1. Tm2Si2O7 (space group C2/m): DFT (r2SCAN) ΔEf -3.56 eV atom⁻¹
2. BaAuAs (space group Cmcm): r2SCAN+rVV10 ρ 7.88 g/cm3, cohesive energy 4.03 eV atom⁻¹, DOS(EF) 0.004 per eV per atom